Hf-Au-Cu-Zn compound Hf3AuCu2Zn3 in P-62m by r²SCAN => E_form -0.31 eV per atom
Ta4Al2CN in P-3m1, neutral N vacancy, 32-atom cell, from the pure elements by r2SCAN-L (remark: doubtful: it includes the strain energy of another functional's geometry) => defect formation enthalpy ΔHf 2.09 eV
Ge3AsP2 in C2/m, 2D sheet, 1L by rVV10 (remark: doubtful) => CBM effective mass 0.27 mₑ
SrCaNb2O6 (strontium calcium niobium oxide) in I-42m, (100)-oriented surface, slab thickness = 5.6 Å by r²SCAN => mean nearest-neighbour (NN) spacing 2.029 Å, film thickness (nucleus to nucleus) 4.718 Å, min. internuclear distance 1.866 Å
InZr4C2Se in P-6m2, neutral In vacancy, supercell of 32 atoms by TM => electronic density of states near the Fermi level (within about 0.4 eV) 0.358 states/eV per atom
Ag2InGaTe4 (silver indium gallium telluride) in I-42m, (100)-oriented surface, slab thickness = 15.7 Å by PET-OMat-S (machine-learned potential) => surface energy 0.38 J m-2
ZrTaNb9 in Cm by GGA-PBEsol => electronic density of states near the Fermi level (within about 0.4 eV) 1.422 states/eV per atom, Ta2Nb9–Zr2Nb9 mixing energy (C2/m endmembers as reference) 6.565 meV per atom
SrAgCu2 in R3m, (11-20) surface, 4.3 Å film by r²SCAN => electronic density of states near the Fermi level (within about 0.2 eV) 0.380 states/eV per atom
Rb4CdP2 (rubidium cadmium phosphide) in R-3m by HLE17 => computed widest DOS gap near the Fermi level EF 1.463 eV, computed occupied-unoccupied gap 1.463 eV
Ca-Cu-Al compound CaCu2Al3 in P6/mmm by HSEsol (remark: doubtful) => electronic density of states near the Fermi level (within about 0.4 eV) 0.211 states/eV per atom
W3NbS7Se in P3m1 by r2SCAN+D3(BJ) => a-axis lattice constant 3.220 Å, cell length c 24.83 Å
Mn-Fe-Co compound Mn5FeCo6 in Cmmm, (010)-oriented surface, slab thickness = 17.9 Å by HSE => electronic density of states near the Fermi level (within about 0.2 eV) 0.443 states/eV per atom, spin polarization ratio near the Fermi energy -53.54 %, max. atomic spin moment ms 3.873 μB
Pd6CuAl2 in Fmmm, (001) surface, 6.1 Å film by LDA => work function φ 5.14 eV
Nb-V compound NbV2 in P6_3/mmc, (10-10)-oriented surface, slab thickness = 8.7 Å by WC => electronic density of states near the Fermi level (within about 0.2 eV) 1.209 states/eV per atom
Al6P5Sb in P3m1 by r²SCAN => E_form -0.61 eV per atom
La-Y-Ru-Cu compound LaYRuCu in F-43m, (110)-oriented surface, slab thickness = 9.8 Å by vdW-DF3-opt1 (remark: doubtful) => electronic density of states near the Fermi level (within about 0.2 eV) 0.694 states/eV per atom
Pt-Au-Ag compound PtAuAg2 in R-3m, (11-20)-oriented surface, slab thickness = 8.4 Å by r²SCAN => mean nearest-neighbour (NN) spacing 2.746 Å, film thickness (nucleus to nucleus) 7.151 Å, min. internuclear distance 2.592 Å
KScSeTe in R3m by GGA-PBEsol (remark: without LO-TO splitting) => ω_max(Γ) 257 1/cm
BaSbAs in P3m1, (11-20) surface, 14.4 Å film by LDA (remark: doubtful: it includes the strain energy of another functional's geometry) => surface energy 0.41 J m-2
MnCoO4 (manganese cobalt oxide) in Imma, (110)-oriented surface, slab thickness = 8.0 Å by r²SCAN (remark: doubtful) => magnetic moment 0.67 μB/atom
La6In2C in Fm-3m, Cd substituting for In, 1 in 8 by HSE (remark: doubtful: the cells may differ in a second way, such as a distortion that only some of them made, so their differences needn't come from the stated change) => substitution energy E_sub 0.85 eV
Ca4SnP (calcium tin phosphide) in P4/mmm, (101)-oriented surface, slab thickness = 8.2 Å by r²SCAN => electronic density of states near the Fermi level (within about 0.2 eV) 0.337 states/eV per atom
Cd5HgSe6 (cadmium mercury selenide) in P31m by r²SCAN => elastic Debye temperature θD 171.6 K
alpha-Ga2O3 in R-3c, (11-20) surface, 10.0 Å film by MACE-MPA-0 (machine-learned potential) => surface energy 1.32 J m-2